DFT results

compound & system & method & remark & barrier to permeation (highest point of the easiest path through the glass, relative to the free gas) [eV] & barrier to diffusion (highest point of the easiest path through the glass, relative to the lowest site) [eV] \\
\hline
amorphous organosilicate dielectric (SiCOH) averaging 0.67 methyl groups per silicon atom (simulated as Si$_{27}$C$_{18}$O$_{45}$H$_{54}$) & one H2O molecule, single-cell bottleneck, center-to-nearest-atom distance 2.37 Å in the pristine glass, closest gas–glass approach 2.08 Å between H and H & rev-vdW-DF2 on r2SCAN+rVV10 geometries & not checked against measurements; the glass is a bond-switching model; a lower path may be missing & -0.15 & 0.36 \\
bond-switching model of amorphous SiO$_{2}$ at normal density & one H2 molecule, at one supercell's bottleneck, with a closest H–O contact of 2.23 Å and its centre 2.37 Å from the nearest atom of the empty host & r2SCAN on r2SCAN+rVV10 geometries & the same calculation in r2SCAN+rVV10 missed its lab check on average over such films; the glass is a bond-switching model; what the saddle joins is unconfirmed & 0.23 & 0.26 \\